First-principles data

| compound | space group | system | theory | remark | ionization energy [eV] |
|---|---|---|---|---|---|
| BaAg<sub>2</sub>HfSe<sub>4</sub> (barium silver hafnium selenide) | I222, orthorhombic | (001)-oriented surface, 4.2 Å slab | r2SCAN | - | 5.83 |
| Rb4OBr2 | I4/mmm | (100) surface, 10.8 Å film | PBEsol+D3 | - | 1.98 |
| NiBi<sub>2</sub>F<sub>8</sub> (nickel bismuth fluoride) | - | freestanding sheet | HISS | - | 9.80 |
| YGaI4 | C2/m | sheet, 2 layers | HSE06 | - | 5.66 |
| MnZn2N3 | Cmc21 | (100) surface, 4.7 Å film | HSE06 | not the ground state; doubtful: this k-mesh is coarse for a metal | 5.21 |
| Cs<sub>3</sub>K<sub>2</sub>AuAs<sub>2</sub> (cesium potassium gold arsenide) | R-3m, rhombohedral | (11-20)-oriented surface, 14.9 Å slab | r2SCAN | - | 2.19 |
| PbSnSe<sub>2</sub> (lead tin selenide) | P4/nmm, tetragonal | (100)-oriented surface, 8.5 Å slab | HSE03 | - | 4.60 |
| (010)-oriented Ag<sub>2</sub>Cr<sub>2</sub>SiS<sub>6</sub> surface | C2/m, monoclinic | 15.4 Å slab | r2SCAN | not the ground state | 5.44 |